{"formula": "Pb2LuNbO6", "sg": "R3", "case": "compare: mixture", "xc": "RPBE against the same mixture", "RPBE reaction energy for formation from the competing phases [meV per atom]": 41}